{"formula": "ZrN", "sg": "Fm3̄m, No. 225", "case": "La-for-Zr substitution", "xc": "PBEsol on r2SCAN geometries", "remark": "not checked against measurements", "La impurity formation energy, referenced to bulk La and bulk Zr [eV]": 2.20}
{"formula": "•As≡Ga3 dangling bond with the As replaced by O, near the interface of HfO₂ on GaAs(110)", "case": "1.1 Å into the GaAs from interface 2, the lower (110) face of GaAs against HfO2", "xc": "HISS", "remark": "one site in one model; a metastable level in HSE06; includes a wider rearrangement of the stack; the carrier is trapped on other atoms nearby; the same calculation in HSE06 missed its lab check", "ε(0/-1) − E_VBM, GaAs [eV]": 1.20}
{"formula": "4H-SiC", "sg": "P6₃mc, No. 186", "case": "H interstitial complexed with a Ti-for-Si substitution, 4H polytype, charge 0, spin 1/2, on the quasi-cubic site of Si, about Cs symmetry, nucleus: Ti with 1 H at 1.78 Å and 5 C at 1.98 to 2.55 Å, part of the defect and with the most spin", "xc": "DD-PBE0 on HSE06 geometries", "remark": "transition-metal guests' couplings missed their lab check; this charge is never the stable one; much of the isotropic part may be the PAW potential's error; the orbital term is left out, and may be large", "⁴⁷Ti Fermi contact term a_iso [MHz]": 32.8}
{"formula": "α-Al₂O₃", "sg": "R3̄c, No. 167", "case": "vanadium-for-Al substitution, charge +1, spin 1/2, about C1 symmetry, nucleus: O with 3 Al at 1.87 to 2.01 Å and 1 V at 1.88 Å, 1.88 Å from the atom with the most spin", "xc": "r2SCAN on HSE06 geometries", "remark": "in a test radical the isotropic part was over 25% off the all-electron value", "Fermi contact hyperfine coupling a_iso of ¹⁷O [MHz]": -0.74, "anisotropic part b of the ¹⁷O hyperfine interaction (A∥ = a_iso + 2b) [MHz]": -6.16}